DFT results

| compound | symmetry | method | remark | energy of mixing from TaFeSb and TaFeBi in the F-43m structure [meV/atom] |
|---|---|---|---|---|
| Ta4Fe4BiSb3 | P-43m | LDA | doubtful: it includes the strain energy of another functional's geometry | 3.909 |